1. Cs₃RbLi₂P₂ in No. 6, -1.5% uniaxial strain along [100]: r2SCAN unit-cell edge length a 6.467 Å, b lattice parameter 6.308 Å, unit-cell edge length c 7.098 Å, theoretical density 3.373 g/cm^3, mean nearest-neighbor separation 3.022 Å, shortest center-to-vertex distance in the Cs coordination polyhedron 3.632 Å
2. HfNb₂WO₁₀ in No. 99: PBEsol (remark: doubtful) direction-averaged hole mass mh (harmonic mean) 0.595 mₑ